[HSE06] NiSnO3 in R3c: calculated least direct gap = 3.03 eV, calculated band gap with spin-orbit coupling = 2.93 eV
[r2SCAN] tetragonal Sc5AuIn4 in P4/mmm, tetragonal: elastic constant (C11) = 93.6 GPa, elastic constant (C12) = 56.1 GPa, elastic constant (C13) = 70.8 GPa, elastic constant (C33) = 95.8 GPa, elastic constant (C44) = 58.6 GPa, elastic constant (C66) = 52.2 GPa
[r²SCAN+rVV10] tetragonal LiTlBr4 in I-4, tetragonal: nearest neighbours (Li–Br) = 2.50 Å, nearest neighbours (Tl–Br) = 2.60 Å
[r2SCAN] tetragonal YSc5Ru4 in P4/mmm, tetragonal: states at the Fermi level = 0.70 per eV per atom
[r²SCAN+rVV10] Ag4Te2SeS5 in Amm2: elastic constant (C44) = 9.5 GPa, elastic constant (C55) = 6.7 GPa, elastic constant (C66) = 0.1 GPa
[r2SCAN] hexagonal MnRu5 in P-62m, hexagonal: volume = 13.4 Å³ per atom
[r²SCAN+rVV10 shifted to the HSE06 gap] triclinic CuSbS2 in P-1, triclinic: calculated onset above band gap = 0.17 eV, onset of direct absorption at 10 per μm = 2.03 eV, direct absorption at 589 nm = 12 per μm, efficiency of an ideal solar cell 0.5 μm thick by direct absorption = 27.7 %
[r²SCAN+U+rVV10] monoclinic K3NaFeCl6 in C2/c, monoclinic: energy of formation = -1.96 eV per atom
[r²SCAN+U+rVV10] triclinic RbHg2MnCl8 in P-1, triclinic: electron mass (at 17° from a) = 3.1 m_e, electron mass (at 16° from [01−1]) = 9.6 m_e
[r2SCAN] Sc5RuPd4 in P4/mmm: shear modulus = 49.2 GPa, Young's modulus = 131 GPa, Poisson ratio = 0.33, density = 7.12 g/cm³, hydrostatic bulk modulus = 127 GPa, universal anisotropy index = 0.03
[r²SCAN+U] trigonal K2MoF6 in P-3m1, trigonal: mean spins with what they induce (Mo) = 2 μB
[r2SCAN] tetragonal SrPtZnGa2 in I-4m2, tetragonal: states at the Fermi level = 0.46 per eV per atom